formula	system	method	effective coordination number of Zr	mean bond length of Zr [Å]	effective coordination number of O	mean bond length of O [Å]
tetragonal ZrO2 (P42/nmc)	clamped to the polar phase's (001) plane at 0% biaxial strain, in its own lowest orientation	r2SCAN+rVV10	6.4	2.148	3.2	2.148